First-principles data

Calculations on monoclinic Nd2Te4O11 (C2/c, No. 15) with r²SCAN shifted to the HSE06 gap yield a refractive index at 46° from [001] at a wavelength of 589 nm of 1.98, a refractive index along the b axis at 589 nm of 2.12 and a real part of the refractive index at 589 nm with the electric field 31° off the a axis of 2.23.
Calculations on trigonal AgMgCrF6 (P-31c, No. 163) with hybrid DFT (HSE06) yield a calculated band gap of 5.0 eV.
Calculations on monoclinic Mg2VNi3Sb3 (Cc, No. 9) with r²SCAN shifted to the HSE06 gap yield a refractive index at 30° from [001] at a wavelength of 589 nm of 4.34, a refractive index along the b axis at 589 nm of 4.49 and a real part of the refractive index at 589 nm with the electric field 11° off the a axis of 4.63.
With r²SCAN+rVV10, we obtain for triclinic C6H7N3OS (P-1, No. 2) an absolute value of the nuclear quadrupole coupling constant of sulfur of 34.1 MHz and a highest S NQR frequency of 18.5 MHz.
Calculations on Mg2ZnAl (Amm2) with DFT (r2SCAN) yield an electric field gradient (EFG) Vzz at zinc nuclei of 4.61 ×10²¹ V/m², an electric field gradient asymmetry η at the zinc nucleus of 0.41, an absolute value of the nuclear quadrupole coupling constant of zinc of 13.6 MHz, a highest Zn NQR frequency of 3.95 MHz, an electric field gradient (EFG) Vzz at aluminum nuclei of 2.06 ×10²¹ V/m² and an electric field gradient asymmetry η at the aluminum nucleus of 0.30.
With DFT (r2SCAN), we obtain for orthorhombic ScFe4B2 (Cmmm, No. 65) (remark: metallic, and in good metals electrons carry most of the heat) a B/G of 1.89, a longitudinal wave velocity of 6.66 km/s, a S-wave velocity VS of 3.71 km/s, a Debye velocity of 4.13 km/s, a TD of 556 K and a lower limit of lattice thermal conductivity of 1.6 W/(m·K).
With r²SCAN+U, we obtain for monoclinic CaLa2MoO6 (P21/c, No. 14) an avg. spin mag. moment per Mo (own + induced) of 2 μ_B.
Calculations on rhombohedral YFe2Ni (R-3m, No. 166) with DFT (r2SCAN) yield a nearest-neighbour Fe–Ni distance of 2.47 Å, a nearest-neighbour Y–Ni distance of 2.92 Å and a nearest-neighbour Y–Fe distance of 2.95 Å.
With hybrid DFT (HSE06), we obtain for AuScSe2 (R-3m) a calculated direct band gap of 2.22 eV, a calculated electronic band gap Eg with SOC included of 1.34 eV and a calculated Eg^dir (with SOC) of 2.07 eV.
With r²SCAN+rVV10, we obtain for rhombohedral K4Na3AgCl8 (R-3m, No. 166) an average Bader volume of K of 20.3 Å^3, an average Bader volume of Na of 9.4 Å^3, an average Bader volume of Ag of 20.8 Å^3 and an average Bader volume of Cl of 34.6 Å^3.
With DFT (r2SCAN), we obtain for monoclinic BaSrBi2O6 (P21, No. 4) a hull distance of 4 meV atom⁻¹, a cohesion energy of 4.53 eV/atom, a calculated density of 7.63 g/cm³ and an energy of formation including the spin-orbit interaction of -1.895 eV/atom.
With DFT (r2SCAN), we obtain for orthorhombic YPt4 (Imma, No. 74) a CIELAB lightness L* of 81, an a* value of 1, a CIE 1976 b* coordinate of 2 and a CIELAB chroma C* of 3.